Task: estimate the HSE03 result for a neutral interstitial H atom in ordered In₀.₅Ga₀.₅Se (P3̄m1, trigonal) (32-atom supercell) (remark: doubtful).
Answer: computed widest gap near the Fermi level 0.652 eV, net spin moment of the cell 0.000 μB and largest spin moment on one atom 0.000 μB

Task: estimate the DFT-HSE06 result for MgTaNbO₆ (magnesium tantalum niobium oxide) (P4̄2₁m, tetragonal).
Answer: computed widest gap near the Fermi level 3.820 eV and computed gap between filled and empty levels 3.820 eV

Q: What does DFT (LDA) give for InGaO₃ (indium gallium oxide) (R32, rhombohedral)?
A: The computed widest gap near the Fermi level is 1.215 eV and the computed gap between filled and empty levels is 1.215 eV.
Experiment gives InGaO3 (β-Ga2O3 type, C2/m) a band gap of 3.3 eV (approximate).

Task: estimate the DFT-r2SCAN result for In2GaAlP4 (Pmm2).
Answer: computed widest gap near the Fermi level 1.848 eV and computed gap between filled and empty levels 1.848 eV
Measurements on Al0.25Ga0.25In0.5P (alloy, F-43m) find a band gap of 2.25 eV (disordered alloy, at direct-indirect crossover composition).

Q: What does DFT-r2SCAN give for ordered Ge₀.₅Si₀.₅O₂ (Cmmm, orthorhombic)?
A: The computed widest gap near the Fermi level is 4.061 eV and the computed gap between filled and empty levels is 4.061 eV.

Q: What does DFT-r2SCAN give for a neutral interstitial O atom in SnZnAsP (Cc, monoclinic) (32-atom supercell)?
A: The computed widest gap near the Fermi level is 0.824 eV and the computed gap between filled and empty levels is 0.824 eV.

Q: What does HSEsol give for Ni at the Ti position (site 1 of 2) in BaSr₂Ti₃O₉ (barium strontium titanium oxide) (P3̄m1, trigonal) (11.1% Ni substitution)?
A: The computed widest gap near the Fermi level is 2.210 eV and the computed gap between filled and empty levels is 2.210 eV.

Q: What does DFT-r2SCAN give for Mo₂SSe₂Te (P3m1, trigonal)?
A: The computed widest gap near the Fermi level is 0.473 eV and the computed gap between filled and empty levels is 0.473 eV.

Task: estimate the DFT-PBEsol result for a neutral vacant Bi site (next to 4 Se and 2 Te) in a sheet of BiSbSeTe₂ (20-atom supercell).
Answer: computed widest gap near the Fermi level 0.743 eV and computed gap between filled and empty levels 0.000 eV

Q: What does PBE+D3(BJ) give for a neutral O interstitial in AlAsO4 (I-4) (30-atom cell)?
A: The computed widest gap near the Fermi level is 3.056 eV and the computed gap between filled and empty levels is 3.056 eV.

Task: estimate the DFT (LDA) result for Ca₂SiCO₆ (R32, rhombohedral).
Answer: computed widest gap near the Fermi level 3.602 eV and computed gap between filled and empty levels 3.602 eV

Q: What does HSEsol give for Ti at the Al position in AlBNP (P6̄m2, hexagonal) (with 25% titanium and +1.5% equibiaxial strain parallel to (0001) in the ordered crystal's frame)?
A: The computed widest gap near the Fermi level is 0.976 eV and the computed gap between filled and empty levels is 0.000 eV.